Computed values

crystal; method; remark; result
largely disordered Zr3Cu on amorphous ZrO2; DFT-r2SCAN; "a learned potential made the glass; this method failed its lab check"; effective work function 3.587 eV
ZrO2 with a crystalline MoNi metal gate, interfacial oxygen 2 nm⁻²; DFT-r2SCAN; "a learned potential made the glass; this method failed its lab check"; effective work function 4.142 eV
ZrO2 with a largely disordered Pt3Zr metal gate, interfacial oxygen 4.5 nm⁻²; DFT-r2SCAN; "a learned potential made the glass; this method failed its lab check"; effective work function 4.738 eV
Al3Mo on amorphous HfSiO4; DFT-r2SCAN; "a learned potential made the glass; this method failed a lab check: effective work function on HfO₂"; effective work function 3.961 eV
HfSiO4 with a crystalline IrRu metal gate; DFT-r2SCAN; "a learned potential made the glass; this method failed its lab check"; effective work function 5.166 eV
MnSc on amorphous Al2O3; DFT-r2SCAN; "a learned potential made the glass; this method failed a lab check: effective work function on HfO₂"; effective work function 3.358 eV
ZrO2 with a BePd metal gate; DFT-r2SCAN; "a learned potential made the glass; this method failed a lab check: effective work function on HfO₂"; effective work function 3.968 eV
Al2O3 with an Au3Ni metal gate; DFT-r2SCAN; "a learned potential made the glass; this method failed a lab check: effective work function on HfO₂"; effective work function 4.965 eV
ZrO2 with a crystalline HfNbN2 metal gate; DFT-r2SCAN; "a learned potential made the glass; this method failed its lab check"; effective work function 3.474 eV
ZrO2 with a Hf3Ti metal gate; DFT-r2SCAN; "a learned potential made the glass; this method failed a lab check: effective work function on HfO₂"; effective work function 3.742 eV
HfO2 with a PtSr metal gate; DFT-r2SCAN; "a learned potential made the glass; this method failed a lab check: effective work function on HfO₂"; effective work function 3.439 eV
HfO2 with a largely disordered Cr3Ca metal gate; DFT-r2SCAN; "a learned potential made the glass; this method failed its lab check"; effective work function 3.432 eV
HfSiO4 with an Ir3Mo metal gate; DFT-r2SCAN; "a learned potential made the glass; this method failed a lab check: effective work function on HfO₂"; effective work function 4.631 eV
HfSiO4 with a crystalline Hf3ZrC4 metal gate, interfacial oxygen 4.5 nm⁻²; DFT-r2SCAN; "a learned potential made the glass; this method failed its lab check"; effective work function 3.778 eV
Co3V on amorphous ZrO2; DFT-r2SCAN; "a learned potential made the glass; this method failed a lab check: effective work function on HfO₂"; effective work function 4.193 eV
SiO2 with an AlSn metal gate; DFT-r2SCAN; a learned potential made the glass; "effective work function 4.231 eV; work function of the parted electrode 4.257 eV; unrelaxed work of separation 0.273 J/m²"
Al2O3 with a Re3Ta metal gate; DFT-r2SCAN; "a learned potential made the glass; this method failed a lab check: effective work function on HfO₂"; effective work function 4.191 eV
SiO2 with an Al3Os metal gate; DFT-r2SCAN; a learned potential made the glass; "effective work function 3.969 eV; work function of the parted electrode 4.038 eV; unrelaxed work of separation 1.052 J/m²"
ZrO2 with a TiSi metal gate; DFT-r2SCAN; "a learned potential made the glass; this method failed a lab check: effective work function on HfO₂"; effective work function 3.885 eV
ZrO2 with a Ta3Cr metal gate; DFT-r2SCAN; "a learned potential made the glass; this method failed a lab check: effective work function on HfO₂"; effective work function 3.892 eV
HfO2 with a largely disordered CaRh metal gate, interfacial oxygen 7 nm⁻²; DFT-r2SCAN; "a learned potential made the glass; this method failed its lab check"; effective work function 3.670 eV
HfSiO4 with a crystalline Cr metal gate, interfacial oxygen 7 nm⁻²; DFT-r2SCAN; "a learned potential made the glass; this method failed its lab check"; effective work function 4.897 eV
Al2O3 with a Mn3W metal gate; DFT-r2SCAN; "a learned potential made the glass; this method failed a lab check: effective work function on HfO₂"; effective work function 4.181 eV
largely disordered MgPt on amorphous HfSiO4; DFT-r2SCAN; "a learned potential made the glass; this method failed its lab check"; effective work function 3.943 eV
largely disordered Pd3Lu on amorphous Al2O3 with 7 O/nm² between them; DFT-r2SCAN; "a learned potential made the glass; this method failed its lab check"; effective work function 5.283 eV
Al2O3 with a crystalline Ti3Mo metal gate; DFT-r2SCAN; "a learned potential made the glass; this method failed its lab check"; effective work function 3.509 eV
ZrO2 with a crystalline MoVN2 metal gate, interfacial oxygen 4.5 nm⁻²; DFT-r2SCAN; "a learned potential made the glass; this method failed its lab check"; effective work function 4.799 eV
HfO2 with a largely disordered PbW metal gate, interfacial oxygen 7 nm⁻²; DFT-r2SCAN; "a learned potential made the glass; this method failed its lab check"; effective work function 4.584 eV
ZrO2 with a crystalline TiYC2 metal gate; DFT-r2SCAN; "a learned potential made the glass; this method failed its lab check"; effective work function 3.595 eV
crystalline Hf3TaC4 on amorphous ZrO2 with 4.5 O/nm² between them; DFT-r2SCAN; "a learned potential made the glass; this method failed its lab check"; effective work function 3.298 eV
SiO2 with a Zr3Ag metal gate; DFT-r2SCAN; a learned potential made the glass; "effective work function 3.778 eV; work function of the parted electrode 3.630 eV"
ZrO2 with a Ta3Ag metal gate; DFT-r2SCAN; "a learned potential made the glass; this method failed a lab check: effective work function on HfO₂"; effective work function 3.904 eV